DFT results

1. am-InGaZnO4, Ga atom (bonded to 4 O; 2.66 Å from the defect) at an O vacancy holding one H (charge -1; as H on metal; the missing O was bonded to 3 In and 1 Zn; nearest metals Zn at 1.7 Å, In at 2.0 Å, In at 2.3 Å, In at 2.3 Å and Zn at 3.0 Å): r²SCAN (remark: such values missed their lab check; a learned potential made the glass; it may ionize in a larger cell; metals trap two of the electrons, and in HSE06 such forms are almost never as stable as charge +1) ⁷¹Ga C_Q -18.0 MHz, electric field gradient asymmetry parameter 0.55